DFT results

LAK run on Sc4PdAu3Ag4 (space group Imm2) (remark: doubtful: it includes the strain energy of another functional's geometry) finished: ΔH_mix relative to ScAuAg (I4mm) and ScPdAg (I4mm) = -3.573 meV atom⁻¹